{"compound": "bixbyite In2O3", "system": "calcium atom occupying an indium lattice site (Ca_In), charge +1, spin 1, on the In site with 6 O at a mean 2.18 Å, about Ci symmetry, nucleus: In with 6 O at 2.12 to 2.32 Å, 4.81 Å from the atom with the most spin, mean of 2 alike", "method": "DD-PBE0 on HSE06 geometries", "remark": "a lower, rearranged state exists; the isotropic part lacks core polarization", "indium-115 isotropic HFC constant [MHz]": -29.9, "¹¹⁵In dipolar hyperfine coupling T (A∥ = A_iso + 2T) [MHz]": 0.73}
{"compound": "Al", "space_group": "Fm-3m, no. 225", "system": "(5 -1 1) surface plane, off-cut from (100), not reconstructed", "method": "RPBE on rescaled PBEsol geometries", "remark": "not checked against measurements", "surface energy σ [J/m²]": 0.9}
{"compound": "gas-phase DEA reaction HfO(OH)2 + e⁻ → Hf(OH)2⁻ + O", "method": "B2GP-PLYP-D3(BJ)//ωB97X-D3(BJ)", "remark": "not checked against measurements", "thermochemical onset at 0 K [eV]": 6.80}
{"compound": "a-InGaZnO (In:Ga:Zn = 1:1:4)", "system": "O atom (bonded to 1 In, 1 Ga and 1 Zn; to 1 In, 1 Ga and 2 Zn without the defect; 1.74 Å from the defect) at an O vacancy (charge +2; the missing O was bonded to 1 In, 1 Ga and 1 Zn; nearest metals Ga at 1.9 Å, In at 2.1 Å, Zn at 2.3 Å, Zn at 3.2 Å and Zn at 3.3 Å)", "method": "r2SCAN", "remark": "not checked against measurements; a learned potential made the glass; includes a lasting rearrangement of the glass; without the cell's charged background, about 0.2 eV higher per unit of positive charge; with the core hole its sign may differ", "initial-state ΔBE(O 1s) vs. the O mean in the defect-free film [eV]": 0.22, "initial-state chemical shift of the O 1s XPS binding energy from the same atom's defect-free value [eV]": 0.18}
{"compound": "the gas-phase dissociative ionization e⁻ + AsMe2(NHMe) → AsMe2⁺ + NHMe + 2 e⁻", "method": "B2GP-PLYP-D3(BJ)//ωB97X-D3(BJ)", "remark": "not checked against measurements", "thermochemical onset at 0 K [eV]": 10.48}
{"compound": "amorphous In-Ga-Zn oxide (In:Ga:Zn = 3:2:1)", "system": "O atom (bonded to 1 In, 1 Ga and 1 Zn; 3.71 Å from the defect) at an O vacancy (charge +2; the missing O was bonded to 2 In and 1 Zn; nearest metals In at 2.3 Å, In at 2.6 Å, Zn at 2.8 Å, Ga at 2.9 Å and Ga at 3.4 Å)", "method": "LAK on r²SCAN geometries", "remark": "such values missed their lab check; a learned potential made the glass", "¹⁷O quadrupole coupling C_Q (eQV_zz/h) [MHz]": 3.64}
{"compound": "gas-phase reaction BiPh3 + NH3 → BiPh2(NH2) + C6H6", "method": "PBE0-D3(BJ)", "remark": "not checked against measurements; the barrier from the reactants' complex may be much higher", "one-step activation enthalpy at 298 K relative to the separated reactants [kJ/mol]": 148.9, "ΔS^‡ of the elementary step at 298 K and 1 bar, vs. separated reactants [J/(mol K)]": -139}
{"compound": "Ta(NH2)F* → Ta(NH)F* + H* on the N-terminated ε-TaN(10-11) surface", "method": "RPBE//rev-vdW-DF2", "activation barrier relative to the adsorbed reactant [eV]": 0.95}
{"compound": "Ga-doped layered hexagonal Al0.83Sc0.17N (50% of cation sites, layers held flat)", "system": "zero stress, one Ga24Al16Sc8N48 special quasirandom structure (SQS)", "method": "r²SCAN+rVV10", "remark": "not checked against measurements", "energy difference from the wurtzite phase, E − E_wurtzite [meV per formula unit]": 285.1}
{"compound": "free-standing (111) slab of polar orthorhombic (Pca21) Hf0.5Zr0.5O2 with 2 cation layers", "system": "polar along c, Hf and Zr ordered in alternate layers, positive face with 4 adsorbed H2O minus 1 H⁺, negative face with 4 adsorbed H2O plus 1 H⁺, all per 45 Å²", "method": "one-shot HSE06 on r²SCAN+rVV10 orbitals and geometries", "remark": "this method missed its lab check; some molecules are loosely bound and turn easily; sensitive to the arrangement of H; the k-mesh can miss a band edge", "depth of the bulk valence band maximum below the vacuum level of the positive polar face [eV]": 6.92, "ionization energy (IE) from the bulk VBM at the face with negative polarization charge [eV]": 5.89}
{"compound": "O vacancy occupied by a single H atom in amorphous In-Ga-Zn-O (In:Ga:Zn = 1:2:1)", "system": "q = +1, d(H–Ga) = 1.55 Å, d_min(H···O) = 2.74 Å", "method": "r2SCAN", "remark": "a learned potential made the glass; this method's wavenumbers just missed their lab check", "highest harmonic wavenumber of H [cm⁻¹]": 1922, "QB(H) [e]": -0.38}
{"compound": "clean TiN(100) surface", "system": "reaction MoO2Cl2 → MoO2Cl* + Cl* at a full inhibitor layer of diethyl sulfide (bound by Et2S → C2H5S* + C2H5*; 2.2 per nm²), A = 1.78 nm² per cell", "method": "rev-vdW-DF2//r²SCAN+rVV10", "remark": "not checked against measurements; its electronic state is in doubt", "TS energy relative to separated reactants [eV]": -1.52, "energy barrier with respect to the adsorbed state [eV]": 0.97, "ΔE‡ shift of the TS level by the inhibitor (inhibited − uninhibited, best site on each) [eV]": 1.73}
{"compound": "sulfur diffusion along the Σ11 (113)[1-10] symmetric tilt grain boundary in face-centered cubic copper", "method": "PBEsol", "remark": "the same calculation in r2SCAN missed its lab check", "migration energy of the S–vacancy pair on Cu sites along [1-10] [eV]": 0.73, "migration energy of the S–vacancy pair on Cu sites along [33-2] [eV]": 0.96, "Em^[1-10] (S interstitial/interstitialcy) [eV]": 1.22, "Em^[33-2] (S interstitial/interstitialcy) [eV]": 1.55}
{"compound": "clean Si(111)-2×2 with adatoms", "system": "band of the antisymmetric Ge-H stretch of GeH3 bonded to Si (2 modes per cell) at the reacting site after the step GeH4(g) → GeH3* + H* (at an adatom and the nearest rest atom (bare Si and bare Si)), 1.5 nm² cell", "method": "rev-vdW-DF2", "remark": "the product may have lower forms", "mean length of the bonds involved in the stretch [Å]": 1.542}
{"compound": "gas-phase reaction GaMe2(NEt2) → GaMe(NEt2) + Me", "method": "a collision-limit estimate on PBE0-D3(BJ)", "remark": "not checked against measurements", "log10 of an upper bound on the high-pressure rate constant in s⁻¹ at 200 °C": -15.9, "log10 of an upper bound on the high-pressure rate constant in s⁻¹ at 300 °C": -9.8, "log10 of an upper bound on the high-pressure rate constant in s⁻¹ at 400 °C": -5.6}
{"compound": "a-Al2O3 (7.2 OH/nm²)", "system": "trimethylaluminium adsorbed on a full inhibitor layer of acetic acid (bound by AcOH + OH* → C2H3O2* + H2O; 5.4 per nm²), A = 1.11 nm² per cell", "method": "transition-state theory on ωB97M-V//r²SCAN+rVV10", "remark": "not checked against measurements; one patch of a glass that a learned potential made; the reference layer relaxed to a lower form; the slab has a lower form; with estimated vibrations", "Arrhenius activation energy Ea,des for desorption of the intact molecule, T = 250 °C [eV]": 1.32, "log10 of the molecular desorption rate constant in s⁻¹ at 150 °C": 3.2, "log10 of the molecular desorption rate constant in s⁻¹ at 250 °C": 6.2, "log10 of the molecular desorption rate constant in s⁻¹ at 350 °C": 8.3}
{"compound": "ScCuSi", "space_group": "P-62m, no. 189", "system": "r²SCAN geometry", "method": "HSE06", "ρ₀λ product along a (constant mean free path approximation) [×10⁻¹⁶ Ω m²]": 70.7, "ρλ along the c axis at constant λ [×10⁻¹⁶ Ω m²]": 29.7, "resistivity times electron mean free path (same λ for all states, from the directional mean of the conductivity) [×10⁻¹⁶ Ω m²]": 48.4}
{"compound": "2H-MoS2", "space_group": "P63/mmc, no. 194", "system": "titanium in an interstitial position (Ti_i)", "method": "r²SCAN+rVV10", "net atomic charge of Ti from Bader analysis, defect charge state +3 [e]": 1.73, "net atomic charge of Ti from Bader analysis, defect charge state +2 [e]": 1.53, "net atomic charge of Ti from Bader analysis, defect charge state +1 [e]": 1.41}
{"compound": "β-Si3N4(0001) covered with NH2 (6.0 nm⁻²) and NH (6.0 nm⁻²)", "system": "band of the antisymmetric N-H stretch of hydrogen-bonded NH2 bonded to Si (the lower in wavenumber of 2 such; 3 modes per cell) at the reacting site after the step N-MoF5* + N2H4 → N-MoF4(NHNH2)* + HF (earlier: MoF6 binds at N-H and loses F as HF; one surface proton had also moved), in-plane cell area of 1.5 nm²", "method": "rev-vdW-DF2", "remark": "such values missed their lab check in r2SCAN+rVV10; the product may have lower forms", "intensity-weighted centroid of the harmonic frequencies [cm⁻¹]": 3452}
{"compound": "SiO2 (nitrided) on SiC (4H polytype, polar planes)", "system": "C atom (bonded to 3 Si at 1.81 to 1.85 Å; 1.6 Å from the defect's centre; 0.9 Å into the 4H-SiC from the interface at the C face (000-1) of 4H-SiC) at interstitial H (charge -1; 0.7 Å into the amorphous SiO2 from the interface at the C face (000-1) of 4H-SiC) in a stack", "method": "PBEsol ΔSCF on HSE06 geometries", "remark": "atoms' shifts narrowly missed their lab check; one small model of the interface; the H stays a proton, with its electrons on the stack's own atoms", "defect-induced shift in the C 1s binding energy of the same atom [eV]": -3.58, "C 1s chemical shift due to initial-state effects, relative to the same atom in the defect-free system [eV]": -3.48, "contribution of final-state screening to the carbon 1s XPS shift compared with the same atom without the defect [eV]": -0.10}
{"compound": "amorphous SiO2 with 1.4 free OH per nm²", "system": "ligand transfer O* + Hacac → O-H* + acac*, which hands acac to a top Si atom (originally bonded to 4 O), surface area of 1.45 nm² per cell", "method": "RPBE//r²SCAN+rVV10", "remark": "not checked against measurements; a higher saddle may lie on the way; a lower path may exist; one patch of a glass that a learned potential made; the barrier may be largely the molecule's release from another site; the site is in a strained three-membered ring; the surface is metastable, as it has a lower form", "reaction barrier with respect to the adsorbed reactant [eV]": 1.56, "TS energy relative to separated reactants [eV]": 1.18, "Ea,rev [eV]": 1.17}
{"compound": "Ta(NMe2)5 adsorbed on bare RuAl(110)", "system": "associative (non-dissociative) adsorption at 1.00 nm⁻²", "method": "r²SCAN+rVV10", "remark": "at best metastable, as a reacted form is lower in r2SCAN+rVV10", "distortion energy of the surface on adsorption [eV]": 0.77, "adsorbate strain energy (distortion/interaction analysis) [eV]": 3.11, "adsorbate-slab interaction energy, excluding deformation energies [eV]": -5.61, "change in nonlocal dispersion energy on adsorption [eV]": -1.47}
{"compound": "reconstructed clean β-Ga2O3(010) surface after adsorption of 0.7 HCl molecules per nm²", "system": "surface area of 1.37 nm² per cell", "method": "r²SCAN+rVV10", "remark": "a rebuilt layer, which a real surface needn't reach; from a provisional projection", "mean H-O ICOHP for added hydrogen bonded to 1 O [eV]": -8.96, "average H–O ICOBI of added H atoms coordinated to 1 O": 0.69}
{"compound": "TiN/Al0.67Sc0.33N/TiN stack in short circuit ((0001)-oriented wurtzite film, N-terminated (111) electrodes)", "system": "8 cation layers, cation-ordered alloy with the minority species in zigzag chains, rocksalt-structured TiN strained into lattice match with the film, sharp-interface monodomain model, layers indexed from the interface at the tail of P", "method": "r²SCAN+rVV10", "remark": "not checked against measurements; the electrode is strained by up to 5.6%", "out-of-plane polar displacement of cations relative to anions in cation layer 1 [Å]": 0.44, "out-of-plane polar displacement of cations relative to anions in cation layer 2 [Å]": 0.52, "out-of-plane polar displacement of cations relative to anions in cation layer 3 [Å]": 0.51, "out-of-plane polar displacement of cations relative to anions in cation layer 4 [Å]": 0.51, "out-of-plane polar displacement of cations relative to anions in cation layer 5 [Å]": 0.51, "out-of-plane polar displacement of cations relative to anions in cation layer 6 [Å]": 0.49}
{"compound": "gaseous MoOCl(OtBu)⁺", "system": "doublet, cation of: (tert-butoxo)chlorooxomolybdenum", "method": "ωB97X-D3(BJ)", "shortest central atom–ligand distance d(Mo–O) [Å]": 1.633, "center-to-ligand d_max(Mo–O) [Å]": 1.756, "molybdenum–chlorine distance [Å]": 2.194, "smallest ∠(Cl–Mo–O) [deg]": 113, "widest angle at molybdenum between Mo–Cl and Mo–O bonds [deg]": 117, "O-Mo-O bond angle [deg]": 112}
{"compound": "amorphous Ga-Zn-O with Ga:Zn = 2:1", "system": "O atom (bonded to 2 Ga and 1 Zn; 2.89 Å from the defect) at an O vacancy (charge 0; the missing O was bonded to 3 Ga; nearest metals Ga at 1.4 Å, Ga at 1.6 Å, Ga at 2.3 Å, Ga at 3.4 Å and Zn at 3.4 Å)", "method": "r2SCAN", "remark": "not checked against measurements; a learned potential made the glass; with the core hole its sign may differ", "initial-state ΔBE(O 1s) vs. the O mean in the defect-free film [eV]": 0.91, "initial-state chemical shift of the O 1s XPS binding energy from the same atom's defect-free value [eV]": 0.21}
{"compound": "a free-standing (100) film of 6 cation layers cut from monoclinic (P21/c) ZrO2", "system": "with 2 HCl taken up on each face per 28 Å² cell", "method": "PBEsol on r²SCAN+rVV10 geometries", "remark": "not checked against measurements", "surface energy σ (mean of both faces, relative to the crystal and free HCl at 0 K) [J/m²]": -0.2, "energy above the monoclinic bulk (space group P21/c), with HCl referenced to the free molecule at 0 K [meV per cation]": -61.4, "adsorption energy per HCl relative to the bare film (negative if favorable) [eV]": -1.564}
{"compound": "amorphous In-Ga-Zn oxide (In:Ga:Zn = 4:2:3)", "system": "In atom (bonded to 6 O at 2.11 to 2.26 Å), defect-free, quenched sample 2", "method": "r2SCAN", "remark": "such values missed their lab check, which had only other elements; a learned potential made the glass", "¹¹⁵In C_Q [MHz]": -160, "ηQ": 0.60}
{"compound": "the reaction SiCl2I* → SiCl2* + I* on Si-terminated PtSi(011) (axes b < a < c)", "method": "r²SCAN+rVV10//rev-vdW-DF2", "remark": "the same calculation in rev-vdW-DF2 missed its lab check", "activation barrier relative to the adsorbed reactant [eV]": 0.20}
{"compound": "isolated neutral Kr–Zr diatomic system", "system": "lowest-energy electronic solution found, head-on encounter, energy as ECM", "method": "scalar-relativistic MP2", "remark": "not checked against measurements", "r_min at 1000 eV [Å]": 0.634, "r_min at 3000 eV [Å]": 0.4546}
{"compound": "gaseous RhCl2Br⁻", "system": "quartet, anion of: bromodichlororhodium", "method": "ωB97X-D3(BJ)", "remark": "a ground state's spin is unsure", "ω_1 (harmonic, 6 modes in ascending order) [cm⁻¹]": 60, "ω_2 (harmonic, 6 modes in ascending order) [cm⁻¹]": 72, "ω_3 (harmonic, 6 modes in ascending order) [cm⁻¹]": 77, "ω_4 (harmonic, 6 modes in ascending order) [cm⁻¹]": 222, "ω_5 (harmonic, 6 modes in ascending order) [cm⁻¹]": 307, "ω_6 (harmonic, 6 modes in ascending order) [cm⁻¹]": 321}
{"compound": "dipolar dissociation (DD) channel e⁻ + MoF5(OH) → F⁻ + [MoF4(OH)]⁺ + e⁻ (gas phase)", "method": "CCSD(T)//ωB97X-D3(BJ)", "remark": "not checked against measurements; some of this molecule's thresholds have a large triples correction; a structure keeps a stray imaginary mode", "thermochemical onset at 0 K [eV]": 9.71}